Calculated properties

crystal	space group	theory	remark	enthalpy of mixing ΔH_mix from the P3̄1m end members SrMg₂H₆ and SrCd₂H₆ [meV per atom]
trigonal SrMgCdH₆	P312, trigonal	HSE	doubtful: it includes the strain energy of another functional's geometry	-1.000